We ran r2SCAN+rVV10 on monoclinic SnAsTe3 in P21/m, monoclinic and found that its C46 is 5.7 GPa. We ran DFT-r2SCAN on monoclinic Zr3Fe in C2/m, monoclinic and found that its C11 is 152 GPa, its C12 is 60.6 GPa, its C13 is 81.2 GPa, its C22 is 157 GPa, its C23 is 76.0 GPa and its C33 is 149 GPa. We ran r2SCAN+rVV10 on BaInBi2 in C2/c and found that its C44 is 16.7 GPa, its C55 is 5.7 GPa, its C66 is 13.0 GPa, its C15 is -0.5 GPa, its C25 is 0.6 GPa and its C35 is 1.0 GPa. When orthorhombic ruthenium(III) bromide in Pmmn, orthorhombic is calculated with r2SCAN+rVV10, the C44 is 10.5 GPa, the C55 is 4.3 GPa and the C66 is 4.5 GPa. We ran DFT-r2SCAN on monoclinic Fe2Pd3Pt2 in C2/m, monoclinic and found that its C44 is 89.9 GPa, its C55 is 62.6 GPa, its C66 is 104 GPa, its C15 is -22.0 GPa, its C25 is 5.9 GPa and its C35 is 28.6 GPa. When orthorhombic RbGd2F7 in Cmmm, orthorhombic is calculated with DFT-r2SCAN, the C44 is 3.3 GPa, the C55 is 9.9 GPa and the C66 is 19.1 GPa. When Bi2ZnPtO6 in P21/c is calculated with DFT-r2SCAN, the C11 is 190 GPa, the C12 is 77.2 GPa, the C13 is 71.6 GPa, the C22 is 153 GPa, the C23 is 98.4 GPa and the C33 is 157 GPa. When monoclinic BaSnS2 in Pm, monoclinic is calculated with r2SCAN+rVV10, the C46 is 1.1 GPa. We ran r2SCAN+rVV10 on CrTeS4 in P2/m and found that its C46 is -5.0 GPa. When tetragonal Ba2Pt3AuSi4 in P-4m2, tetragonal is calculated with DFT-r2SCAN, the C11 is 169 GPa, the C12 is 68.3 GPa, the C13 is 74.4 GPa, the C33 is 115 GPa, the C44 is 60.5 GPa and the C66 is 24.9 GPa. We ran DFT-r2SCAN on monoclinic Sc4ZrO in C2/c, monoclinic and found that its C46 is 0.7 GPa. We ran DFT-r2SCAN on monoclinic Ca2Zn2Ge in C2/m, monoclinic and found that its C46 is 3.7 GPa.